Relaxed structures from a DFT study of these cases:
- Al on Ga's site with added H near the interface of amorphous Al2O3 on β-Ga2O3(-201)
- Al on Ga's site near the interface of amorphous Al2O3 on β-Ga2O3(-201)

They can include metastable forms and reference structures, such as a clean host or a free molecule. Learned potentials proposed many of the starting structures, and made any amorphous part.

A periodic cell (Al49Ga59HO162, charge +1), relaxed in r2SCAN:
271
Lattice="10.5862 0 0 0.3246 10.5813 0 0 0 25.3893" pbc="T T T"
Al 0.469 9.932 0.025
Ga 5.978 8.673 0.12
Ga 3.684 6.658 0.203
Ga 9.894 2.254 0.337
Ga 7.843 0.134 0.417
Ga 1.696 4.233 0.433
O 3.384 4.854 0.823
O 5.452 6.935 0.795
O 0.998 2.671 1.098
O 6.227 4.009 1.147
O 0.402 5.51 1.078
O 7.605 9.074 1.053
O 4.77 9.935 1.117
O 9.604 0.464 1.187
O 3.888 1.9 1.232
O 8.395 6.123 1.165
O 6.664 1.412 1.278
O 2.619 7.678 1.293
O 10.495 8.485 1.319
O 1.862 10.423 1.321
O 8.849 3.37 1.435
Ga 6.474 5.867 2.004
Ga 4.35 3.752 2.059
Ga 2.097 1.593 2.226
Ga 1.049 7.171 2.243
Ga 8.707 8.013 2.176
Ga 3.219 9.264 2.166
Ga 5.084 0.768 2.399
Ga 7.295 2.884 2.462
Ga 9.405 4.938 2.478
Ga 10.856 10.101 2.627
O 4.958 5.286 3.136
O 2.794 3.194 3.18
O 7.142 7.336 3.156
O 3.341 0.386 3.314
O 5.514 2.522 3.299
O 9.904 6.709 3.263
O 7.683 4.619 3.359
O 2.079 6.017 3.439
O 4.291 8.176 3.423
O 1.5 8.823 3.412
O 0.656 1.06 3.503
O 9.273 9.437 3.472
O 6.456 10.252 3.539
O 8.332 1.764 3.625
O 10.543 3.93 3.588
Ga 3.794 6.48 3.94
Ga 6 8.512 3.972
Ga 10.032 2.258 4.12
Ga 1.686 4.34 4.081
Ga 7.806 0.093 4.153
Ga 5.336 2.703 5.109
Ga 9.759 6.889 5.128
Ga 3.209 0.544 5.166
Ga 7.574 4.757 5.199
Ga 1.387 8.961 5.247
O 4.931 0.994 5.746
O 9.274 5.208 5.73
O 0.854 7.283 5.746
O 7.043 3.075 5.756
O 3.075 9.448 5.756
O 6.41 5.937 5.944
O 3.666 6.594 5.864
O 5.869 8.662 5.872
O 7.666 0.27 6.014
O 2.123 1.761 6.007
O 9.905 2.386 5.984
O 4.186 3.805 5.985
O 1.534 4.454 5.955
O 8.61 8.057 5.964
O 10.802 10.179 5.997
Ga 8.194 2.043 6.942
Ga 4.841 5.379 6.933
Ga 1.902 6.222 6.949
Ga 4.073 8.329 6.944
Ga 6.249 10.302 6.862
Ga 0.55 1.143 6.981
Al 2.665 3.272 6.986
Ga 10.317 4.155 6.982
Ga 7.069 7.44 6.965
Ga 9.247 9.588 7.007
H 5.874 1.841 7.149
O 6.397 1.586 7.933
O 4.718 9.896 7.944
O 9.275 0.793 8.008
O 0.971 2.919 7.98
O 8.741 3.568 7.988
O 3.093 4.969 7.982
O 0.359 5.662 8.003
O 5.278 7.124 7.968
O 2.527 7.762 7.963
O 7.455 9.24 7.994
O 1.559 0.062 8.211
O 3.687 2.232 8.184
O 5.897 4.351 8.214
O 8.101 6.409 8.218
O 10.281 8.525 8.223
Ga 3.258 0.52 8.754
Ga 7.598 4.747 8.817
Ga 9.792 6.849 8.802
Ga 1.394 8.961 8.78
Ga 5.249 2.812 8.922
Ga 0.798 3.054 9.849
Ga 5.166 7.249 9.846
Ga 9.193 0.92 9.879
Ga 2.958 5.169 9.859
Ga 7.341 9.366 9.872
O 0.312 1.362 10.383
O 2.502 3.474 10.409
O 4.665 5.576 10.424
O 6.861 7.681 10.409
O 9.04 9.809 10.404
O 5.857 0.023 10.582
O 3.128 0.655 10.611
O 8.006 2.126 10.601
O 10.208 4.246 10.608
O 1.811 6.36 10.646
O 4.002 8.451 10.597
O 1.256 9.102 10.629
O 5.272 2.799 10.725
O 7.463 4.894 10.673
O 9.663 6.997 10.659
Ga 1.35 0.286 11.621
Ga 4.638 9.997 11.617
Ga 6.481 1.532 11.674
Ga 3.51 2.428 11.715
Ga 8.659 3.665 11.657
Ga 0.25 5.773 11.685
Ga 7.888 6.639 11.711
Ga 2.451 7.886 11.661
Ga 10.082 8.742 11.669
Ga 5.684 4.555 11.758
O 1.965 1.814 12.639
O 10.702 10.297 12.615
O 4.726 1.177 12.718
O 6.926 3.304 12.742
O 4.112 3.977 12.696
O 6.318 6.091 12.705
O 8.521 8.183 12.657
O 2.876 9.623 12.657
O 7.526 0.445 12.826
O 9.707 2.579 12.81
O 1.294 4.684 12.838
O 9.113 5.419 12.764
O 0.682 7.544 12.779
O 5.686 8.923 12.81
O 3.46 6.857 12.933
Ga 9.22 0.904 13.36
Ga 0.805 3.014 13.397
Ga 7.364 9.355 13.425
Ga 2.946 5.176 13.475
Ga 5.15 7.296 13.471
Al 2.785 9.741 14.434
Al 4.665 1.209 14.53
Al 6.887 3.384 14.549
Al 9.135 5.503 14.596
Al 0.558 7.649 14.602
O 4.447 10.148 14.931
O 6.296 1.759 14.99
O 1.29 0.259 15.136
O 8.55 3.878 15.063
O 0.187 5.978 15.105
O 9.082 0.987 15.187
O 0.732 2.928 15.219
O 5.664 4.537 15.206
O 2.162 8.242 15.152
O 2.874 5.064 15.276
O 8.007 6.685 15.307
O 5.328 7.382 15.31
O 7.259 9.496 15.257
O 3.52 2.315 15.35
O 9.98 8.764 15.393
Al 6.43 6.079 15.924
Al 1.85 1.724 16.012
Al 7.299 0.683 16.122
Al 4.059 3.902 16.1
Al 9.636 2.743 16.216
Al 5.555 9.059 16.169
Al 10.496 10.361 16.176
Al 8.456 8.297 16.428
Al 1.353 5.161 16.453
O 7.964 2.272 17.05
Al 2.337 8.315 16.964
O 5.634 0.137 17.052
O 0.105 1.384 17.123
O 10.47 4.183 17.186
O 8.716 10.209 17.239
O 1.498 6.788 17.34
O 6.742 8.081 17.335
O 3.946 9.053 17.258
O 2.641 4.167 17.43
O 6.931 5.247 17.39
O 1.036 9.466 17.447
O 2.602 1.041 17.546
O 5.09 3.513 17.661
O 9.306 7.191 17.7
Al 4.088 0.145 17.918
Al 6.97 3.402 18.09
Al 1.075 0.433 18.287
Al 8.211 5.936 18.362
Al 3.805 4.107 18.723
Al 0.323 7.415 18.689
Al 7.787 0.525 18.828
Al 10.212 4.096 18.92
O 8.459 4.246 18.988
Al 6.621 8.259 19.113
O 6.621 1.904 19.162
O 10.699 5.739 19.554
O 2.099 7.898 19.622
O 4.366 0.433 19.668
O 4.17 5.552 19.662
O 7.479 6.796 19.72
O 4.92 8.329 19.715
O 7.538 9.621 19.712
O 9.137 0.677 19.898
O 0.46 2.862 19.858
O 10.297 8.576 19.923
O 1.163 0.164 19.956
O 3.486 2.927 20
Al 3.603 7.165 20.115
Al 5.212 2.053 20.276
Al 1.938 3.056 20.816
Al 1.23 9.095 20.846
Al 4.41 9.702 20.796
Al 10.526 1.264 20.902
Al 9.054 9.591 20.867
O 5.813 3.708 20.966
Al 5.029 5.288 21.335
Al 0.329 5.812 21.302
Al 7.987 6.482 21.392
O 1.664 4.647 21.669
O 9.245 5.228 21.842
O 4.085 6.85 21.804
O 2.91 9.415 21.769
O 8.645 8.019 21.925
O 10.6 10.228 21.927
O 5.398 1.462 21.976
O 1.572 1.812 21.954
O 0.906 7.313 22.002
O 6.408 6.227 22.077
O 5.535 9.305 22.093
O 9.498 2.197 22.243
O 8.143 10.531 22.331
Al 6.157 0.055 22.748
Al 5.609 3.126 22.753
O 4.293 4.398 22.768
Al 5.483 7.627 22.824
Al 8.897 3.727 22.893
Al 9.264 0.633 23.211
Al 2.651 4.749 23.165
O 7.197 3.691 23.484
Al 3.105 9.395 23.554
Al 1.741 1.708 23.674
Al 0.979 7.359 23.733
Al 8.627 8.283 23.67
O 6.92 7.952 23.997
O 3.055 0.516 24.103
O 2.064 3.395 24.152
O 2.19 6.116 24.223
O 9.867 7.033 24.245
O 4.267 8.139 24.197
O 1.529 8.939 24.27
O 0.242 1.019 24.366
O 5.274 2.41 24.407
O 9.754 4.127 24.42
O 9.413 9.719 24.415
O 6.197 10.487 24.509
O 8.263 1.666 24.69
Al 4.488 0.966 25.132
Al 6.827 2.873 25.126
Al 9.587 5.647 25.295

A periodic cell (Al49Ga59HO162, charge +1), relaxed in r2SCAN:
271
Lattice="10.5862 0 0 0.3246 10.5813 0 0 0 25.3893" pbc="T T T"
Al 0.462 9.937 0.024
Ga 5.973 8.679 0.124
Ga 3.68 6.659 0.208
Ga 9.882 2.26 0.341
Ga 7.832 0.142 0.42
Ga 1.69 4.238 0.432
O 3.376 4.859 0.832
O 5.447 6.942 0.797
O 0.984 2.679 1.098
O 0.395 5.517 1.074
O 7.601 9.08 1.051
O 4.766 9.948 1.116
O 9.596 0.471 1.186
O 3.884 1.909 1.244
O 6.205 4.014 1.165
O 8.387 6.132 1.161
O 6.653 1.425 1.281
O 2.617 7.689 1.288
O 10.491 8.493 1.311
O 1.853 10.432 1.321
O 8.816 3.38 1.417
Ga 6.459 5.879 2.018
Ga 4.344 3.758 2.08
Ga 2.086 1.601 2.226
Ga 1.04 7.184 2.23
Ga 8.696 8.021 2.179
Ga 3.217 9.273 2.163
Ga 5.076 0.786 2.417
Ga 7.272 2.892 2.481
Ga 9.383 4.944 2.467
Ga 10.852 10.114 2.627
O 4.945 5.298 3.143
O 2.775 3.203 3.176
O 7.13 7.351 3.164
O 3.324 0.388 3.31
O 5.507 2.521 3.349
O 9.897 6.713 3.255
O 7.669 4.633 3.357
O 2.069 6.036 3.43
O 4.286 8.19 3.433
O 1.497 8.832 3.405
O 0.647 1.073 3.51
O 9.273 9.44 3.464
O 6.453 10.258 3.536
O 8.328 1.768 3.615
O 10.518 3.935 3.577
Ga 3.785 6.492 3.941
Ga 1.659 4.359 4.044
Ga 5.994 8.528 4.005
Ga 7.805 0.095 4.146
Ga 10.016 2.264 4.138
Ga 9.753 6.889 5.118
Ga 3.199 0.529 5.159
Ga 5.376 2.642 5.199
Ga 7.562 4.767 5.198
Ga 1.388 8.956 5.238
O 9.265 5.213 5.727
O 0.85 7.281 5.738
O 4.891 0.963 5.761
O 7.071 3.086 5.768
O 3.067 9.442 5.768
O 1.524 4.463 5.923
O 3.665 6.581 5.864
O 8.61 8.056 5.949
O 5.864 8.699 5.9
O 7.702 0.259 5.995
O 2.139 1.747 6.045
O 9.899 2.395 5.998
O 4.197 3.765 6.03
O 6.404 5.945 5.953
O 10.814 10.174 5.99
Al 2.628 3.308 6.913
Ga 4.852 5.36 6.943
Ga 1.901 6.234 6.936
Ga 4.106 8.332 6.922
Ga 6.279 10.455 6.945
Ga 0.529 1.139 6.983
Ga 8.125 2.022 6.996
Ga 10.29 4.149 6.968
Ga 7.059 7.478 6.956
Ga 9.246 9.587 6.982
O 9.331 0.786 8.001
O 6.546 1.428 7.995
O 0.986 2.933 7.974
O 8.752 3.563 8.019
O 3.079 4.964 7.967
O 0.357 5.657 7.993
O 5.273 7.112 7.972
O 2.54 7.761 7.962
O 7.465 9.227 7.987
O 4.736 9.888 7.974
O 1.553 0.056 8.225
O 5.905 4.314 8.221
O 8.093 6.422 8.21
O 10.277 8.52 8.213
O 3.64 2.279 8.369
Ga 3.25 0.418 8.792
Ga 5.496 2.639 8.82
Ga 7.598 4.763 8.802
Ga 9.786 6.846 8.788
Ga 1.385 8.944 8.768
H 3.163 2.761 9.205
Ga 0.745 3.064 9.828
Ga 2.971 5.201 9.83
Ga 5.173 7.265 9.839
Ga 9.191 0.918 9.858
Ga 7.345 9.374 9.851
O 2.552 3.412 10.268
O 0.31 1.371 10.383
O 4.665 5.591 10.412
O 6.863 7.691 10.412
O 9.039 9.814 10.405
O 5.855 0.005 10.604
O 3.13 0.649 10.627
O 8.026 2.127 10.612
O 10.214 4.259 10.618
O 1.817 6.347 10.648
O 4 8.458 10.597
O 1.258 9.097 10.625
O 5.288 2.77 10.659
O 7.47 4.898 10.666
O 9.667 6.999 10.652
Ga 1.347 0.289 11.622
Ga 4.648 9.981 11.638
Ga 6.491 1.529 11.661
Ga 3.552 2.401 11.727
Ga 8.659 3.667 11.662
Ga 5.698 4.545 11.704
Ga 0.247 5.788 11.695
Ga 7.886 6.643 11.705
Ga 2.453 7.888 11.662
Ga 10.081 8.746 11.658
O 1.971 1.835 12.609
O 4.112 3.979 12.639
O 10.706 10.298 12.613
O 4.735 1.174 12.728
O 6.922 3.301 12.73
O 6.318 6.077 12.69
O 8.53 8.18 12.657
O 2.877 9.624 12.66
O 7.528 0.445 12.829
O 9.713 2.582 12.813
O 1.317 4.669 12.799
O 9.118 5.419 12.762
O 0.688 7.541 12.775
O 5.692 8.911 12.824
O 3.465 6.855 12.93
Ga 9.221 0.906 13.357
Ga 0.81 3.017 13.397
Ga 7.373 9.353 13.426
Ga 2.958 5.17 13.46
Ga 5.16 7.278 13.473
Al 2.79 9.738 14.438
Al 4.675 1.203 14.544
Al 6.886 3.386 14.538
Al 9.134 5.502 14.596
Al 0.561 7.648 14.602
O 4.452 10.143 14.931
O 6.303 1.761 14.99
O 1.296 0.263 15.128
O 8.548 3.877 15.059
O 0.192 5.972 15.093
O 9.087 0.988 15.185
O 0.739 2.933 15.217
O 5.663 4.537 15.198
O 2.164 8.241 15.154
O 3.525 2.314 15.346
O 2.877 5.053 15.259
O 8.008 6.685 15.304
O 5.33 7.376 15.312
O 7.264 9.496 15.258
O 9.984 8.762 15.392
Al 6.433 6.076 15.925
Al 1.853 1.724 16.013
Al 7.305 0.684 16.122
Al 4.063 3.901 16.098
Al 9.637 2.743 16.216
Al 5.558 9.056 16.171
Al 10.498 10.361 16.176
Al 1.355 5.158 16.447
Al 8.458 8.299 16.431
O 5.634 0.14 17.047
Al 2.339 8.315 16.969
O 0.112 1.386 17.117
O 7.969 2.27 17.052
O 10.473 4.183 17.183
O 8.721 10.209 17.237
O 1.496 6.787 17.334
O 6.744 8.082 17.336
O 3.948 9.053 17.256
O 2.648 4.173 17.422
O 6.934 5.246 17.389
O 1.04 9.47 17.443
O 2.606 1.042 17.544
O 5.092 3.515 17.657
O 9.308 7.19 17.698
Al 4.091 0.145 17.921
Al 6.972 3.402 18.091
Al 1.077 0.436 18.288
Al 8.212 5.936 18.364
Al 3.809 4.109 18.722
Al 0.324 7.413 18.691
Al 7.79 0.528 18.83
Al 10.215 4.096 18.919
O 8.462 4.246 18.985
Al 6.622 8.261 19.116
O 6.622 1.906 19.162
O 10.701 5.739 19.554
O 2.101 7.899 19.615
O 4.368 0.436 19.669
O 4.173 5.555 19.659
O 7.48 6.797 19.721
O 4.92 8.333 19.714
O 7.54 9.624 19.709
O 9.142 0.681 19.894
O 0.465 2.863 19.854
O 10.297 8.578 19.921
O 1.166 0.165 19.956
O 3.487 2.93 19.997
Al 3.604 7.168 20.115
Al 5.214 2.058 20.281
Al 1.94 3.058 20.819
Al 1.229 9.096 20.848
Al 4.41 9.705 20.799
Al 10.528 1.267 20.905
Al 9.055 9.594 20.869
O 5.815 3.711 20.97
Al 5.029 5.29 21.338
Al 0.327 5.813 21.304
Al 7.986 6.486 21.395
O 1.664 4.65 21.669
O 9.242 5.231 21.84
O 4.084 6.852 21.803
O 2.91 9.417 21.769
O 8.643 8.024 21.925
O 10.599 10.231 21.925
O 5.397 1.467 21.981
O 1.571 1.815 21.956
O 0.907 7.317 21.999
O 6.407 6.231 22.078
O 5.537 9.309 22.093
O 9.495 2.202 22.241
O 8.141 10.537 22.326
Al 6.156 0.06 22.752
Al 5.609 3.129 22.763
O 4.291 4.401 22.769
Al 5.482 7.631 22.827
Al 8.893 3.73 22.897
Al 9.259 0.639 23.214
Al 2.649 4.752 23.168
O 7.195 3.699 23.494
Al 3.103 9.401 23.558
Al 1.739 1.711 23.677
Al 0.978 7.365 23.732
Al 8.624 8.288 23.672
O 6.917 7.955 23.999
O 3.055 0.522 24.107
O 2.063 3.398 24.154
O 2.188 6.121 24.221
O 9.865 7.038 24.241
O 4.265 8.145 24.196
O 1.526 8.945 24.267
O 0.238 1.023 24.365
O 5.274 2.414 24.415
O 9.754 4.135 24.417
O 9.409 9.724 24.412
O 6.198 10.491 24.512
O 8.256 1.668 24.688
Al 4.489 0.969 25.145
Al 6.824 2.881 25.144
Al 9.581 5.654 25.292

A periodic cell (Al49Ga59HO162, charge +1), relaxed in r2SCAN:
271
Lattice="10.5862 0 0 0.3246 10.5813 0 0 0 25.3893" pbc="T T T"
Al 0.46 9.955 0.037
Ga 5.977 8.696 0.121
Ga 3.68 6.678 0.212
Ga 9.879 2.289 0.336
Ga 7.843 0.16 0.431
Ga 1.687 4.268 0.423
O 3.373 4.877 0.843
O 5.446 6.962 0.802
O 0.982 2.708 1.096
O 0.393 5.542 1.076
O 7.603 9.1 1.058
O 4.766 9.96 1.111
O 9.606 0.498 1.206
O 3.876 1.922 1.244
O 6.204 4.028 1.163
O 8.383 6.146 1.164
O 6.647 1.436 1.282
O 2.616 7.709 1.297
O 10.495 8.52 1.326
O 1.852 10.461 1.348
O 8.823 3.39 1.44
Ga 6.459 5.898 2.019
Ga 4.338 3.775 2.091
Ga 2.093 1.63 2.201
Ga 1.038 7.207 2.24
Ga 8.701 8.05 2.191
Ga 3.229 9.284 2.164
Ga 5.094 0.792 2.402
Ga 7.257 2.914 2.476
Ga 9.376 4.97 2.466
Ga 10.861 10.149 2.653
O 4.944 5.315 3.143
O 2.761 3.214 3.192
O 7.139 7.363 3.166
O 3.34 0.382 3.299
O 5.492 2.533 3.345
O 9.898 6.736 3.261
O 7.665 4.646 3.362
O 2.074 6.062 3.439
O 4.293 8.203 3.447
O 1.495 8.865 3.43
O 9.277 9.473 3.475
O 6.45 10.256 3.537
O 0.662 1.148 3.554
O 8.293 1.773 3.612
O 10.514 3.968 3.582
Ga 3.793 6.505 3.965
Ga 6.007 8.521 4.028
Ga 9.951 2.313 4.122
Ga 1.658 4.396 4.057
Ga 7.789 0.101 4.177
H 1.639 1.838 5.038
Ga 3.363 0.362 5.132
Ga 9.754 6.879 5.13
Ga 5.367 2.661 5.2
Ga 7.561 4.771 5.206
Ga 1.373 8.947 5.267
O 4.954 0.951 5.745
O 9.272 5.199 5.724
O 0.855 7.26 5.744
O 7.071 3.085 5.758
O 3.071 9.388 5.788
O 2.139 1.683 5.865
O 1.538 4.408 5.939
O 6.403 5.957 5.941
O 3.665 6.576 5.881
O 8.604 8.048 5.947
O 5.865 8.701 5.915
O 7.706 0.258 6.021
O 9.914 2.376 5.994
O 4.184 3.796 5.992
O 10.802 10.169 6.011
Ga 4.861 5.363 6.944
Ga 8.082 2.026 7.029
Al 2.693 3.325 7.025
Ga 10.298 4.13 6.968
Ga 1.907 6.224 6.962
Ga 7.058 7.47 6.972
Ga 4.116 8.321 6.981
Ga 9.23 9.562 6.998
Ga 6.283 10.463 7.014
Ga 0.421 1.109 7.095
O 9.302 0.779 8.032
O 6.533 1.443 8.022
O 1.003 2.868 7.952
O 8.752 3.555 8.007
O 3.083 4.963 7.984
O 0.36 5.633 7.99
O 5.284 7.103 7.988
O 2.537 7.752 7.975
O 7.471 9.213 8.005
O 4.717 9.891 7.983
O 3.679 2.191 8.121
O 1.563 0.045 8.183
O 5.899 4.303 8.197
O 8.099 6.397 8.203
O 10.287 8.499 8.21
Ga 3.247 0.511 8.769
Ga 5.363 2.643 8.776
Ga 7.584 4.739 8.809
Ga 9.789 6.825 8.797
Ga 1.394 8.943 8.783
Ga 0.799 3.04 9.841
Ga 9.188 0.908 9.902
Ga 2.977 5.149 9.867
Ga 5.175 7.246 9.863
Ga 7.351 9.354 9.877
O 0.323 1.346 10.368
O 2.501 3.455 10.382
O 4.676 5.571 10.416
O 6.873 7.668 10.413
O 9.05 9.792 10.407
O 3.124 0.641 10.614
O 8.027 2.119 10.624
O 5.276 2.762 10.634
O 10.217 4.235 10.599
O 1.822 6.345 10.643
O 4.004 8.442 10.605
O 1.262 9.093 10.628
O 6.183 10.57 10.6
O 7.471 4.885 10.666
O 9.672 6.982 10.654
Ga 1.354 0.281 11.629
Ga 6.474 1.528 11.645
Ga 4.643 9.982 11.627
Ga 3.531 2.41 11.666
Ga 8.668 3.658 11.657
Ga 5.697 4.526 11.709
Ga 0.26 5.76 11.678
Ga 7.892 6.625 11.715
Ga 2.456 7.873 11.663
Ga 10.088 8.73 11.672
O 1.98 1.812 12.625
O 10.702 10.294 12.612
O 4.731 1.169 12.705
O 6.921 3.292 12.726
O 4.123 3.958 12.655
O 6.32 6.066 12.694
O 8.527 8.171 12.659
O 2.878 9.613 12.659
O 7.523 0.441 12.819
O 9.719 2.573 12.811
O 1.304 4.674 12.831
O 9.121 5.407 12.76
O 0.689 7.536 12.776
O 5.688 8.905 12.818
O 3.466 6.841 12.933
Ga 9.214 0.902 13.354
Ga 0.82 3.003 13.393
Ga 7.368 9.351 13.418
Ga 2.965 5.152 13.458
Ga 5.16 7.271 13.468
Al 2.792 9.735 14.435
Al 4.668 1.208 14.517
Al 6.884 3.379 14.531
Al 9.138 5.493 14.594
Al 0.563 7.643 14.6
O 4.453 10.148 14.929
O 6.298 1.756 14.986
O 1.295 0.252 15.136
O 8.545 3.87 15.06
O 0.19 5.972 15.103
O 9.083 0.984 15.184
O 0.737 2.922 15.216
O 5.665 4.531 15.2
O 2.167 8.236 15.152
O 3.524 2.31 15.347
O 2.879 5.05 15.262
O 8.011 6.677 15.304
O 5.333 7.374 15.309
O 7.264 9.492 15.254
O 9.986 8.758 15.391
Al 6.433 6.07 15.917
Al 1.855 1.719 16.008
Al 7.303 0.678 16.116
Al 4.062 3.897 16.096
Al 9.639 2.736 16.213
Al 5.56 9.055 16.165
Al 10.497 10.357 16.174
Al 1.357 5.158 16.445
Al 8.458 8.296 16.424
Al 2.342 8.312 16.961
O 5.642 0.135 17.054
O 0.108 1.379 17.12
O 7.969 2.261 17.06
O 10.473 4.18 17.182
O 8.722 10.206 17.235
O 1.502 6.786 17.339
O 6.746 8.083 17.335
O 3.95 9.052 17.255
O 2.646 4.172 17.427
O 6.93 5.248 17.389
O 1.039 9.46 17.449
O 2.606 1.038 17.544
O 5.091 3.516 17.66
O 9.307 7.194 17.699
Al 4.094 0.146 17.916
Al 6.971 3.406 18.088
Al 1.079 0.43 18.284
Al 8.207 5.943 18.362
Al 3.808 4.116 18.721
Al 0.324 7.425 18.684
Al 7.789 0.539 18.819
Al 10.213 4.106 18.916
O 8.46 4.255 18.987
Al 6.623 8.271 19.11
O 6.62 1.914 19.167
O 10.7 5.749 19.554
O 2.1 7.907 19.625
O 4.365 0.443 19.668
O 4.174 5.561 19.661
O 7.478 6.806 19.721
O 4.921 8.34 19.716
O 7.539 9.634 19.709
O 9.134 0.689 19.899
O 0.458 2.874 19.86
O 10.297 8.586 19.923
O 1.161 0.174 19.956
O 3.486 2.94 20.002
Al 3.605 7.175 20.113
Al 5.211 2.064 20.278
Al 1.937 3.07 20.817
Al 1.229 9.105 20.847
Al 4.407 9.712 20.796
Al 10.524 1.278 20.9
Al 9.053 9.604 20.863
O 5.814 3.72 20.973
Al 5.031 5.301 21.337
Al 0.327 5.828 21.301
Al 7.985 6.498 21.393
O 1.663 4.663 21.669
O 9.243 5.244 21.847
O 4.082 6.862 21.804
O 2.908 9.43 21.773
O 8.643 8.035 21.924
O 10.598 10.243 21.929
O 5.395 1.476 21.982
O 1.569 1.827 21.956
O 0.906 7.329 22.007
O 6.407 6.243 22.081
O 5.532 9.319 22.095
O 9.493 2.213 22.248
O 8.141 10.54 22.339
Al 6.153 0.069 22.75
Al 5.606 3.14 22.758
O 4.292 4.415 22.772
Al 5.479 7.641 22.826
Al 8.891 3.744 22.897
Al 9.263 0.649 23.214
Al 2.649 4.769 23.163
O 7.192 3.709 23.494
Al 3.1 9.414 23.558
Al 1.735 1.728 23.676
Al 0.975 7.381 23.737
Al 8.622 8.312 23.668
O 6.917 7.971 24
O 3.047 0.536 24.112
O 2.061 3.416 24.152
O 2.183 6.131 24.23
O 9.861 7.06 24.246
O 4.261 8.155 24.199
O 1.526 8.96 24.282
O 0.237 1.04 24.374
O 5.266 2.429 24.414
O 9.746 4.147 24.427
O 9.41 9.743 24.426
O 6.191 10.505 24.51
O 8.255 1.686 24.7
Al 4.484 0.984 25.137
Al 6.816 2.895 25.137
Al 9.578 5.675 25.293
